Simulation summary

| compound | space group | functional | calculated smallest direct gap [eV] |
|---|---|---|---|
| Rb2NaAgTiTe4 | C222 | DFT-HSE06 | 1.717 |
| Cs2NaInI4 | P2/m | DFT-r2SCAN | 3.210 |